compound, case, functional, remark, result
"dehydrated amorphous SiO2 with strained, exposed Si sites and 1.4 free OH/nm²", "intact adsorbed H2S, coverage 0.69 per nm²", r²SCAN on r²SCAN+rVV10 geometries, "one small patch, and a learned potential made the glass; the surface is metastable, as it has a lower form", adsorbate-induced VL shift vs. the surface before adsorption -0.67 eV
"SiMe3(OH) adsorbed on fluorinated monoclinic HfO2(-111), with 18.3 F per nm²", "coverage 0.76 per nm², intact", RPBE-D3//r²SCAN+rVV10, "not checked against measurements; the surface is metastable, as it has a lower form; a bond of the surface opens", "electronic adsorption energy ΔE_ads, exothermic negative -1.11 eV"